compound & symmetry & system & method & formation energy per atom [eV/atom] \\
\hline
AlCaBO$_{4}$ & P1 & - & r2SCAN & -3.1 \\
cesium copper chloride CsCuCl$_{2}$ & Immm & treated as non-magnetic & r2SCAN & -1.4 \\